1. GaAlB2N4 (#38), under uniaxial strain of +2% in the [001] direction: HSE06@PBE calculated band gap Eg 4.30 eV
2. PbCa2BaO (#123), (100) plane strained biaxially by -0.5%: DFT (PBE) lowest zone-center optical phonon frequency (negative if imaginary) 45.13 cm⁻¹